DFT results

[DFT-LDA] Co4Rh (No. 139): electronic density of states near the Fermi level (within about 0.2 eV) = 1.489 states/eV per atom, spin polarization near EF = -25.87 %, highest spin magnetic moment among all atomic sites = 1.582 μ_B
[GGA-PBEsol] ZnBa2S3 (No. 62), neutral S vacancy (VS) (site 2 of 3), pure-element reservoirs, 48-atom supercell: E_f = 3.55 eV
[PBEsol+SOC] NiCu3 (P-6m2), (11-20) surface, 3.7 Å film: E_vac − EF = 4.64 eV
[HSE06 hybrid DFT] AlCu2Ba (No. 59), (010) face, 10.4 Å thick: computed bandgap energy = 0.00 eV